Computed values

Compound & Case & Theory & Remark & Result \\
\hline
Ga$_{2}$O$_{3}$ in the amorphous phase & Ga atom (bonded to 5 O at 1.90 to 2.00 Å), defect-free, quenched sample 7 & HSE06 on r²SCAN geometries & such values missed their lab check; a learned potential made the glass & nuclear quadrupole coupling constant C_Q of ⁷¹Ga 18.3 MHz \\
non-crystalline In-Ga oxide of metal composition In:Ga = 1:5 & Ga atom (bonded to 4 O at 1.80 to 1.91 Å), defect-free, quenched sample 4 & DFT-r2SCAN & such values missed their lab check; a learned potential made the glass & nuclear quadrupole coupling constant C_Q of ⁷¹Ga -16.9 MHz; electric field gradient asymmetry parameter 0.74 \\
amorphous Ga-Zn oxide (Ga:Zn = 5:1) & Ga atom (neighbours O at 1.92, 1.98, 2.00, 2.01 and 2.06 Å; H at 1.64 Å; nearest metal Ga at 2.74 Å; 1.64 Å from the defect) at interstitial H (charge -1; as H on metal; nearest metals Ga at 1.6 Å, Ga at 1.7 Å, Ga at 2.8 Å, Ga at 3.0 Å and Ga at 3.1 Å) & DFT-r2SCAN & such values missed their lab check; a learned potential made the glass; usually not the lowest form at this charge & nuclear quadrupole coupling constant C_Q of ⁷¹Ga -16.0 MHz; electric field gradient asymmetry parameter 0.47 \\
amorphous In-Ga oxide (In:Ga = 2:1) & Ga atom (bonded to 4 O; 2.89 Å from the defect) at interstitial H (charge -1; as a hydroxyl; nearest metals In at 2.5 Å, Ga at 2.7 Å, In at 2.8 Å, In at 2.8 Å and Ga at 2.9 Å) & DFT-r2SCAN & such values missed their lab check; a learned potential made the glass; it may ionize in a larger cell; metals trap two of the electrons, and in HSE06 such forms are almost never as stable as charge +1; includes a lasting rearrangement of the glass & nuclear quadrupole coupling constant C_Q of ⁷¹Ga -16.3 MHz; electric field gradient asymmetry parameter 0.52 \\
non-crystalline In-Ga oxide of metal composition In:Ga = 1:2 & Ga atom (bonded to 5 O; 2.33 Å from the defect) at an O vacancy with one H 4.3 Å away (charge +1; as H on metal; the missing O was bonded to 1 In and 2 Ga; the metals nearest to the vacant site are Ga at 1.9 Å, In at 2.0 Å, Ga at 2.3 Å, In at 2.9 Å and Ga at 3.5 Å) & LAK on r²SCAN geometries & such values missed their lab check; a learned potential made the glass & nuclear quadrupole coupling constant C_Q of ⁷¹Ga 9.8 MHz \\
amorphous mixed oxide of indium, gallium and zinc in the atomic proportions 1:4:1 & Ga atom (bonded to 5 O; 3.47 Å from the defect) at an O vacancy holding two H (charge 0; as two H on metals; the missing O was bonded to 1 In, 1 Ga and 1 Zn; nearest metals Ga at 1.7 Å, Zn at 2.1 Å, In at 2.3 Å, Ga at 3.3 Å and Ga at 3.7 Å) & DFT-r2SCAN & such values missed their lab check; a learned potential made the glass & nuclear quadrupole coupling constant C_Q of ⁷¹Ga 23.5 MHz; electric field gradient asymmetry parameter 0.20 \\
amorphous In-Ga-Zn oxide (In:Ga:Zn = 2:3:1) & Ga atom (bonded to 4 O at 1.83 to 1.91 Å) (the higher in coupling of 2 such), defect-free, quenched sample 5 & HSE06 on r²SCAN geometries & such values missed their lab check; a learned potential made the glass & nuclear quadrupole coupling constant C_Q of ⁷¹Ga -15.0 MHz \\
amorphous mixed oxide of indium, gallium and zinc in the atomic proportions 3:2:1 & Ga atom (bonded to 4 O; 3.98 Å from the defect) at an O vacancy holding one H (charge +1; as H on metal; the missing O was bonded to 1 In, 2 Ga and 1 Zn; nearest metals Ga at 1.9 Å, In at 2.4 Å, Zn at 2.5 Å, Ga at 2.6 Å and Ga at 3.5 Å) & LAK on r²SCAN geometries & such values missed their lab check; a learned potential made the glass & nuclear quadrupole coupling constant C_Q of ⁷¹Ga 13.2 MHz \\
non-crystalline Ga-Zn oxide of metal composition Ga:Zn = 2:1 & Ga atom (bonded to 4 O at 1.83 to 1.89 Å) (the 3rd highest in coupling of 3 such), defect-free, quenched sample 7 & HSE06 on r²SCAN geometries & such values missed their lab check; a learned potential made the glass & nuclear quadrupole coupling constant C_Q of ⁷¹Ga -10.3 MHz \\
non-crystalline In-Ga oxide of metal composition In:Ga = 1:1 & Ga atom (bonded to 4 O; 1.66 Å from the defect) at an O vacancy with one H 4.3 Å away (charge -1; as H on metal; the missing O was bonded to 1 In and 2 Ga; the metals nearest to the vacant site are Ga at 1.6 Å, Ga at 1.7 Å, In at 1.8 Å, Ga at 2.7 Å and Ga at 4.2 Å) & DFT-r2SCAN & such values missed their lab check; a learned potential made the glass; metals trap two of the electrons, and in HSE06 such forms are almost never as stable as charge +1 & nuclear quadrupole coupling constant C_Q of ⁷¹Ga -14.2 MHz; electric field gradient asymmetry parameter 0.33 \\
non-crystalline Ga-Zn oxide of metal composition Ga:Zn = 1:1 & Ga atom (bonded to 5 O at 1.85 to 2.03 Å), defect-free, quenched sample 5 & DFT-r2SCAN & such values missed their lab check; a learned potential made the glass & nuclear quadrupole coupling constant C_Q of ⁷¹Ga -15.0 MHz; electric field gradient asymmetry parameter 0.36 \\
non-crystalline Ga-Zn oxide of metal composition Ga:Zn = 1:2 & Ga atom (bonded to 4 O; 2.46 Å from the defect) at interstitial H (charge -1; as H on metal; nearest metals Zn at 1.6 Å, Zn at 2.0 Å, Zn at 2.4 Å, Ga at 2.5 Å and Ga at 2.9 Å) & DFT-r2SCAN & such values missed their lab check; a learned potential made the glass; usually not the lowest form at this charge; includes a lasting rearrangement of the glass & nuclear quadrupole coupling constant C_Q of ⁷¹Ga 22.7 MHz; electric field gradient asymmetry parameter 0.64 \\